DFT results

a substrate-free ultrathin HfO₂ film (polar orthorhombic Pmn21 parent phase, (101) orientation, 5 cation layers) (bare slab, face polarity assigned from the unrelaxed cut, indices in the 3.4 × 5.1 × 3.8 Å basis) was studied in one-shot HSE06 on r²SCAN+rVV10 orbitals and geometries (remark: not checked against measurements), where its parent-crystal ΔE vs. bulk monoclinic (P21/c) equals 136.2 meV per cation.
An interstitial Y atom in Si (elemental silicon) (charge +2, spin 1/2, about C3v symmetry, nucleus: Y with 10 Si at 2.55 to 2.87 Å, part of the defect and with the most spin) was studied in DD-PBE0 on HSE06 geometries (remark: hardly checked against measurements for such a metal; the orbital term is left out, and may be large; the isotropic part lacks core polarization), where its ⁸⁹Y isotropic hyperfine coupling constant equals -0.54 MHz and its Y-89 axial HFCC b (A∥ = a_iso + 2b) equals -1.74 MHz.
The etch step (*CH2)(*O)2SiF + H(g) → (*O)2SiHF + *CH2• (H• breaking the Si-C back bond, from the Si side; CH2 in place of one of the site's O neighbours) on α-cristobalite SiO₂(101) with 4.9 single Si-OH groups per nm² (1.63 nm² surface cell) was studied in transition-state theory on ωB97M-V//r²SCAN+rVV10 with a CCSD(T) cluster correction (remark: this method missed its lab check on barriers; semilocal DFT tends to lower or remove radicals' barriers), where its log10 of the gas-surface reaction rate per open site in s⁻¹ at 1 Torr and 25 °C, gas phase as the initial state equals -14.5, its log10 of the gas-surface reaction rate per open site in s⁻¹ at 1 Torr and 250 °C, gas phase as the initial state equals -6.3 and its log10 of the gas-surface reaction rate per open site in s⁻¹ at 1 Torr and 600 °C, gas phase as the initial state equals -2.0.
the C54 TiSi2(001) / 3.4 O atoms per nm² / C54 TiSi2(001) junction (listed from the bottom up, close-packed rows parallel, with a the shortest axis and c the longest) was studied in r2SCAN meta-GGA (remark: an idealized interface), where its oxygen net Bader charge per unit area equals -5.7 e/nm².
Within transition-state theory on r²SCAN+rVV10, the reaction Si-O + H2O → Si-OH + H-O of one molecule with one Si-O bond in organosilicate glass (SiCOH) with CH2 as a quarter of its bridges (modelled as Si32C16O48H32) (at one 1.63 Å bond picked for a low transition state, with the attacked Si bonded to 3 O and 1 C, and the leaving O to 2 Si at an angle of 138° to the bond) (remark: not checked against measurements; the glass is a bond-switching model; the highest of 2 saddles; rough, as the saddle's unstable mode wasn't resolved; no tunnelling or back reaction) is found to have a decadic logarithm of the kinetic prefactor in s⁻¹ with the zero-point vibrational term at 25 °C of 11.2, a log10 of the rate constant in s⁻¹ from the pre-reaction complex at 400 °C of 1.6, a log₁₀ k_eff (effective rate per bond in s⁻¹, equilibrium with 1 bar gas, 400 °C) of -1.2, a decadic logarithm of the kinetic prefactor in s⁻¹ with the zero-point vibrational term at 400 °C of 11.0, a log10 of the rate constant in s⁻¹ from the pre-reaction complex at 900 °C of 5.5 and a log₁₀ k_eff (effective rate per bond in s⁻¹, equilibrium with 1 bar gas, 900 °C) of 1.6.
Within LAK on r²SCAN geometries, an In atom (bonded to 5 O at 2.06 to 2.30 Å) in amorphous In-Ga oxide (In:Ga = 1:1) (defect-free, quenched sample 2) (remark: such values missed their lab check, which had only other elements; a learned potential made the glass) is found to have a ¹¹⁵In nuclear quadrupole coupling constant (C_Q) of -305 MHz.
Within DFT (PBEsol), the 4-formula-unit SrTiO₃ perovskite supercell with 1 La substituted for Sr and 1 Al for Ti (lowest arrangement found, (111) film at +2% biaxial strain, space group P1, pseudocubic axes a ≤ b ≤ c) (remark: not checked against measurements; for one orientation of the dopants) is found to have a unit-cell edge length a of 3.888 Å, a cell parameter along the b axis of 3.895 Å, a unit-cell edge length c of 3.905 Å, a volume per f.u. of 59.09 Å³, an average cation–anion–cation bond angle between linked octahedra of 168.5 ° and a largest deviation of α, β or γ from 90° of 1.3 °.
A Ga atom (bonded to 4 O; 3.81 Å from the defect) at an O vacancy holding two H (charge +2; as one H on metal and a hydroxyl; the missing O was bonded to 3 Ga; nearest metals Ga at 1.8 Å, Ga at 1.9 Å, Ga at 2.4 Å, Ga at 3.1 Å and Ga at 3.5 Å) in amorphous form of Ga₂O₃ was studied in LAK on r²SCAN geometries (remark: such values missed their lab check; a learned potential made the glass), where its quadrupole interaction constant C_Q of the ⁷¹Ga nucleus equals 13.2 MHz.
Within r2SCAN meta-GGA, an In atom (neighbours O at 2.07, 2.10, 2.11, 2.14 and 2.23 Å; nearest metal Ga at 2.93 Å; 2.28 Å from the defect) at an O vacancy (charge +1; the missing O was bonded to 3 In; nearest metals In at 2.1 Å, In at 2.2 Å, In at 2.3 Å, Zn at 2.9 Å and Ga at 3.4 Å) in amorphous InGaZnO4 (cooled at 3 K/ps) (remark: not checked against measurements; a learned potential made the glass; this method's Ga and In couplings were 30 to 70% too small in two measured radicals; the isotropic part lacks core polarization; this form is never the stable one in HSE06) is found to have a ¹¹⁵In isotropic hyperfine coupling constant of 232 MHz, a weakest principal hyperfine coupling to the indium-115 nucleus of 219 MHz, a principal hyperfine parameter Aii of ¹¹⁵In (second largest in magnitude) of 221 MHz and an A_max(¹¹⁵In) (hyperfine principal value of largest magnitude) of 257 MHz.
A substitutional Ta impurity in Ir (iridium) in Fm3̄m, #225 was studied in r²SCAN + defect scattering theory (remark: spin-orbit coupling would change it), where its dilute-limit defect resistivity per at.% equals 2.65 μΩ cm per at.%.
Within r²SCAN on HSE06 geometries, an interstitial F atom adjacent to N-site O in GaN (gallium mononitride) (charge +1, spin 1/2, about C1 symmetry, nucleus: F with 1 Ga at 1.84 Å, part of the defect, 2.18 Å from the atom with the most spin) (remark: this charge is never the stable one; in a test radical the isotropic part was over 25% off the all-electron value) is found to have an isotropic ¹⁹F hyperfine coupling constant of 306 MHz and an axial component b of the fluorine-19 hyperfine interaction (A∥ = a_iso + 2b) of 124 MHz.
An interstitial C atom in 2H-tungsten(IV) selenide in P6₃/mmc, #194 was studied in r²SCAN+rVV10 with HSE06 band edges (remark: a lower state may be missing), where its minimum stable charge q_min equals -2 e.
wurtzite-structure ZnO ((0001) film with εxx = εyy = +3% in the film plane, all dipoles reversed together via the layered hexagonal structure) was studied in DFT-LDA (remark: the same calculation in r2SCAN+rVV10 missed its lab check; real films switch at far lower fields), where its intrinsic coercive field for forward switching, from the steepest slope of the energy path equals 16.8 MV/cm and its intrinsic coercive field for backward switching, from the steepest slope of the energy path equals 16.8 MV/cm.
Within ωB97M-V/SMD//B3LYP-D4 with no outer waters, the aqueous conversion of [LaCl2(H2O)7]⁺ (capped square antiprismatic, singlet) to [LaCl2(H2O)5]⁺ (capped trigonal prismatic, singlet) (water in the balanced reaction taken as liquid) (remark: not checked against measurements) is found to have a standard Gibbs free energy change at 25 °C of 5.9 kJ mol⁻¹.
Pt in place of one Ru atom in the top plane of the Ru(0001) surface was studied in rev-vdW-DF2 (remark: this method missed its lab check on pure metals), where its substitution energy of Pt for Ru relative to bulk Pt and bulk Ru equals -0.65 eV and its energy change on moving the impurity to this site from an equivalent site 4.2 Å below the surface equals -0.58 eV.
N-site As in AlN (aluminium nitride) (charge +3, spin 1/2, about C1 symmetry, nucleus: N with 4 Al at 1.83 to 1.92 Å, 3.19 Å from the atom with the most spin, mean of 2 alike) was studied in DD-PBE0 on HSE06 geometries, where its isotropic part of the nitrogen-14 hyperfine tensor equals 8.99 MHz, its dipolar hyperfine coupling T of ¹⁴N (A∥ = A_iso + 2T) equals 4.21 MHz, its ¹⁴N nuclear quadrupole coupling constant equals 0.35 MHz and its local spin population from Voronoi analysis equals 0.079 electrons.